{"compound": "VI2", "space_group": "R-3m", "method": "r²SCAN+U+rVV10", "conduction-band density-of-states effective mass [mₑ]": 8.0, "N_c at 300 K [cm⁻³]": 5.7e+20, "energy separation to the next conduction band of the same spin [eV]": 0.00, "m_h* [mₑ]": 4.9, "hole DOS effective mass [mₑ]": 4.5, "effective valence band density of states (300 K) [cm⁻³]": 2.4e+20}
{"compound": "C20H20Cl2MnN4O2", "space_group": "P-1", "method": "r²SCAN+rVV10", "conduction-band density-of-states effective mass [mₑ]": 7.4, "N_c at 300 K [cm⁻³]": 5e+20, "energy separation to the next conduction band of the same spin [eV]": 0.00, "hole DOS effective mass [mₑ]": 17, "effective valence band density of states (300 K) [cm⁻³]": 1.7e+21, "E(VB) − E(VB−1) in the spin channel of the valence-band maximum [eV]": 0.49}